Simulation summary

SOGGA predicts that a (001)-oriented BiAlO3 surface (Pcca) (d_slab = 19.6 Å) has a calculated smallest direct gap of 2.141 eV.
DFT (PBEsol) gives HfRe2 (P63/mmc) a density of states within about 0.4 eV of the Fermi level of 0.857 states/eV per atom.
DFT (PBEsol) predicts that In incorporated on the Sn sublattice in Ni10Sn3 (P63/m) (1/6 substitution) has a density of states within about 0.4 eV of the Fermi level of 1.207 states/eV per atom.
DFT (PBEsol) gives MgLaNi2P2 (P-3m1) a lowest optical phonon at the zone centre (negative if imaginary) of 117.5 cm⁻¹.
DFT (PBEsol) gives a (10-10)-oriented Hf3Co2Au3 surface (P-62m) (d_slab = 18.0 Å) a work function of 3.98 eV.
DFT (r2SCAN) predicts that a neutral Zn-site vacancy in ScCo4Zn (F-43m) (24-atom supercell) has a density of states within about 0.4 eV of the Fermi level of 0.861 states/eV per atom, a spin polarisation near the Fermi level of -57.66 %, a net spin moment of the cell of 23.38 μB and a largest spin moment on one atom of 1.810 μB.
r²SCAN+rVV10 gives Pb3SnS4 (P21/m) a volume of 25.8 Å³ per atom.
DFT (r2SCAN) predicts that a neutral Sc-on-Y antisite defect (site 2 of 3) in Y5Sc3As8 (R-3m) (32-atom supercell) has a mean outward shift of the defect site's first shell of neighbours of -0.069 Å and a largest shift of a host atom of 0.069 Å.
DFT (PBEsol) gives Ba3Ag7In2 (R-3m) a lattice constant a of 6.024 Å, a lattice constant c of 27.77 Å, a density of 7.972 g/cm³, a mean distance to the nearest neighbour of 2.980 Å and a shortest distance between two atoms of 2.812 Å.
r²SCAN+rVV10+SOC predicts that a neutral Y-site vacancy in a sheet of Y2GeCl2 (45-atom cell, chemical potentials of the pure elements) (remark: doubtful: it includes the strain energy of another functional's geometry) has a formation energy of 5.00 eV.
DFT (PBEsol) gives In incorporated on the Ta sublattice in Ta2O5 (Pmmn) (In doping level: 12.5%) a lattice constant a of 3.866 Å, a lattice constant b of 13.18 Å, a lattice constant c of 3.890 Å, a mean distance from the doped site to its 6 nearest neighbours of 2.142 Å and a change in volume per atom of 2.713 %.
DFT (PBEsol) predicts that a neutral Sb-site vacancy (5-fold site) in Sr2Rh4BiSb3 (C222) (30-atom cell, chemical potentials of the pure elements) has a formation energy of 3.71 eV.
DFT (r2SCAN) gives a neutral Ga-on-Ni antisite defect (site 2 of 3) in La2Ni4InGa3 (P-4m2) (30-atom supercell) a density of states within about 0.4 eV of the Fermi level of 0.689 states/eV per atom.
DFT (r2SCAN) gives Y2Ni3Cu (P63/mmc) a formation energy of -0.33 eV per atom.
DFT (PBEsol) predicts that Fe3N2 (Pnma) has a volume of 8.2 Å³ per atom.
WC predicts that a (0001)-oriented film of Zr2CuZn6 (approximately 11 Å thick, indexed in the ordered unit cell, with Hg on the outermost Zn sites) has a work function of 3.06 eV.
PBEsol+DMFT predicts that a free-standing 2D crystal of TaNi2S3 (P21/m) (1-layer) has a largest lasting moment of a d shell in the paramagnet of 0.214 μB, a largest instantaneous moment of a d shell of 1.042 μB and a mass enhancement of the quasiparticles of 1.481.
DFT (r2SCAN) predicts that a neutral Hf vacancy in Ba3Hf2MnO9 (P-3m1) (30-atom cell, from the pure elements) (remark: doubtful: it includes the strain energy of another functional's geometry) has a formation energy of 16.45 eV.
hybrid DFT (HSE06) predicts that Sn substituting for P (4-fold site) in CsCd4P3 (P4/mmm) (1 in 12) (remark: doubtful) has a net spin moment of the cell of 1 μB.
TASK gives a sheet of WMoS3Te (Pm) (1 layer) (remark: doubtful) an electron affinity of 3.17 eV.
hybrid DFT (HSE06) gives Pb substituting for Al (site 1 of 6) in RuCu3Al6 (P3m1) (1 in 18) a density of states within about 0.4 eV of the Fermi level of 0.176 states/eV per atom.
r²SCAN+SOC gives B incorporated on the C sublattice in HfTa2AlC2 (P63/mmc) (1/16 substitution) a density of states within about 0.4 eV of the Fermi level of 0.257 states/eV per atom.
r²SCAN+D3(BJ) gives BeZnSe2 (Pna21) a calculated widest gap near the Fermi level of 3.131 eV and a calculated gap between filled and empty levels of 3.131 eV.
PET-MAD-S 1.6 (machine-learned potential) predicts that BaGeAs2 (I-42d) has a formation energy of -0.74 eV per atom.
hybrid DFT (HSE06) predicts that In substituting for Cr in C15 NbCr2 (Fd-3m) (1 in 16) has a substitution energy of -0.06 eV.
hybrid DFT (HSE06) predicts that LiCuAlGaSe4 (I-4) has an electron effective mass of 0.19 electron masses.
DFT (PBEsol) gives the (100) surface of PdGeBi (C2/m) (8.8 Å film) a work function of 4.26 eV.
DFT-LDA predicts that a free-standing 2D crystal of Hf2TaS4Se2 (C2/m) (4-layer) has a density of states within about 0.2 eV of the Fermi level of 0.344 states/eV per atom.
DFT (PBEsol) gives a neutral Y-site vacancy in Y6In2NO (Fm-3m) (40-atom supercell) a density of states within about 0.4 eV of the Fermi level of 0.470 states/eV per atom.
DFT (r2SCAN) predicts that LaNi2O4 (C2/c) has a calculated widest gap near the Fermi level of 0.281 eV and a calculated gap between filled and empty levels of 0.000 eV.
DFT (r2SCAN) gives a neutral O-site vacancy (next to 3 In and 2 Sc) in ScIn2GaO6 (Cm) (30-atom cell, chemical potentials of the pure elements) a formation energy of 4.87 eV.
hybrid DFT (HSE06) predicts that Fe incorporated on the Pt sublattice in ZrPtSi (P63mc) (1/12 substitution) has a density of states within about 0.4 eV of the Fermi level of 0.201 states/eV per atom.